{"compound": "GeSb2S4", "space_group": "I-4m2", "method": "optB88-vdW", "energy of formation [eV per atom]": -0.33}